DFT results

HSE gives the (11-20) surface of Zr4CN3 (P-3m1) (6.4 Å film) (remark: doubtful: it includes the strain energy of another functional's geometry) a surface energy of 2.69 J/m2.

GGA-PBEsol gives a (100) slab of C₂CaRhRu (I4̄m2) (14.8 Å thick film) a surface energy of 1.63 J/m2.

SevenNet-l3i5 (machine-learned potential) predicts that a (101) slab of Ga₃NbTi₄ (I4/mcm) (11.2 Å thick film) has a surface energy of 1.55 J/m2.

GGA-PBEsol predicts that a (100) slab of Au₄HfPd₄ (I4/mmm) (8.6 Å thick film) has a surface energy of 1.71 J/m2.

r2SCAN+SOC gives a (101) slab of SSiY₂ (I4₁/amd) (10.1 Å thick film) a surface energy of 1.32 J/m2.

SG4 predicts that a (112̄0) slab of diyttrium carbide electride (7.1 Å thick film) (remark: doubtful: it includes the strain energy of another functional's geometry) has a surface energy of 1.37 J/m2.

r2SCAN+SOC predicts that a (010) slab of Ba₂CI₂N₂ (C2/m) (7.1 Å thick film) (remark: doubtful: it includes the strain energy of another functional's geometry) has a surface energy of 0.25 J/m2.

Stillinger-Weber (force field) predicts that a (001) slab of cadmium selenide (P4₂/mnm) (10.8 Å thick film) has a surface energy of 0.72 J/m2.

PET-OMat-S (machine-learned potential) predicts that the (001) surface of Pd2AsTe (P21/c) (8.6 Å film) has a surface energy of 0.65 J/m2.

PET-OMat-S+D3(BJ) (machine-learned potential) gives a (100) slab of Be₂P₄SiSn (I4̄) (7.8 Å thick film) a surface energy of 1.38 J/m2.

r2SCAN+rVV10 predicts that a (001) slab of Ca₃InN₃ (Cmcm) (12.5 Å thick film) (remark: doubtful: it includes the strain energy of another functional's geometry) has a surface energy of 0.83 J/m2.

HISS gives a (100) slab of Ni₆RhW (I4/mmm) (7.3 Å thick film) (remark: doubtful: it includes the strain energy of another functional's geometry) a surface energy of 1.82 J/m2.

HSEsol+SOC gives a (110) slab of lutetium tantalate (C2/m) (11.3 Å thick film) (remark: doubtful: it includes the strain energy of another functional's geometry) a surface energy of 0.80 J/m2.

vdW-DF-C09 gives a (311) slab of fcc palladium (5.8 Å thick film) (remark: doubtful: it includes the strain energy of another functional's geometry) a surface energy of 2.27 J/m2. When Pd (fcc, Fm-3m) is measured, the mean surface energy is 2.1 J/m².

r2SCAN+rVV10 gives a (100) slab of BaIrNiSi₂ (I4̄m2) (4.0 Å thick film) a surface energy of 1.45 J/m2.

HISS predicts that the (100) surface of Sr2Ni3 (Immm) (6.3 Å film) (remark: doubtful: it includes the strain energy of another functional's geometry) has a surface energy of 0.73 J/m2.

MACE-MPA-0 (machine-learned potential) predicts that the (100) surface of Pd2AuIn2 (P4/mbm) (11.1 Å film) has a surface energy of 0.99 J/m2.

r2SCAN+SOC gives a (100) slab of CuPd₄Sn (C2/m) (9.0 Å thick film) (remark: doubtful: it includes the strain energy of another functional's geometry) a surface energy of 1.27 J/m2.

HISS predicts that a (100) slab of orthorhombic lanthanum titanium trioxide (Pnma) (11.2 Å thick film) (remark: doubtful: it includes the strain energy of another functional's geometry) has a surface energy of 1.06 J/m2.

MS-B86bl gives the (001) surface of Ti2Al (Pnma) (12.6 Å film) (remark: doubtful: it includes the strain energy of another functional's geometry) a surface energy of 1.93 J/m2.

SCAN+rVV10 predicts that a (010) slab of BaCd₂Cs₂Te₄ (C2/m) (9.4 Å thick film) (remark: doubtful: it includes the strain energy of another functional's geometry) has a surface energy of 0.43 J/m2.

GGA-PBEsol predicts that a (001) slab of erbium monosulfide (Fm3̄m) (10.9 Å thick film) (remark: not the ground state; doubtful: the cells may be in different spin or electronic states, so their differences needn't come from the stated change) has a surface energy of 0.61 J/m2.

r2SCAN+D3(BJ)-ATM gives the (100) surface of SrO2 (Immm) (18.9 Å film) a surface energy of 1.00 J/m2.

r²SCAN predicts that a (112̄0) slab of Ba₃Sr (P6̄m2) (6.4 Å thick film) has a surface energy of 0.34 J/m2.